{"compound": "4H-SiC", "space_group": "P63mc", "system": "Ti on Si's site next to interstitial O, 4H polytype, charge -1, spin 1/2, on the quasi-cubic site of Si, about Cs symmetry, nucleus: Si with 4 C at 1.84 to 1.91 Å, 2.97 Å from the atom with the most spin, mean of 2 alike", "method": "r2SCAN on HSE06 geometries", "remark": "this charge is never the stable one; sensitive to the k-mesh", "integrated spin magnetization in the atom's Voronoi volume [electrons]": 0.057}
{"compound": "monoclinic HfO2", "space_group": "P21/c", "system": "C on O's site next to Nb on Hf's site, charge +2, spin 1/2, on the O site with 3 Hf at a mean 2.08 Å, about C1 symmetry, nucleus: Hf with 7 O at 2.04 to 2.29 Å, 3.06 Å from the atom with the most spin", "method": "HSE06", "integrated spin magnetization in the atom's Voronoi volume [electrons]": 0.006, "atomic d spin population ρd (PAW sphere) [electrons]": 0.004}
{"compound": "diamond cubic silicon", "system": "Si–Bi defect pair (Siᵢ–Bi_Si), charge 0, spin 1/2, about Cs symmetry, nucleus: Si with 4 Si at 2.32 to 2.37 Å, 5.11 Å from the atom with the most spin, mean of 2 alike", "method": "r2SCAN on HSE06 geometries", "integrated spin magnetization in the atom's Voronoi volume [electrons]": 0.028}